Simulation summary

Holes in the valence band of rhombohedral BaBiO₃ (R3̄) was studied in HSE06+SOC, where its 900 K Seebeck coefficient when doped to 1e+18 carriers per cubic centimeter equals -57 uV/K, its 900 K Seebeck coefficient when doped to 1e+19 carriers per cubic centimeter equals 374 uV/K, its 900 K Seebeck coefficient when doped to 1e+20 carriers per cubic centimeter equals 331 uV/K and its 900 K Seebeck coefficient when doped to 1e+21 carriers per cubic centimeter equals 131 uV/K. Free carriers (electrons) in triclinic Li₂UMo₂O₁₀ (lithium uranium molybdenum oxide) (P1̄) was studied in HSE06+SOC (remark: The electrons are so heavy that they may hop rather than move in bands, which the calculation assumes), where its 900 K Seebeck coefficient when doped to 1e+18 carriers per cubic centimeter equals -788 uV/K, its 900 K Seebeck coefficient when doped to 1e+19 carriers per cubic centimeter equals -590 uV/K, its 900 K Seebeck coefficient when doped to 1e+20 carriers per cubic centimeter equals -391 uV/K and its 900 K Seebeck coefficient when doped to 1e+21 carriers per cubic centimeter equals -187 uV/K.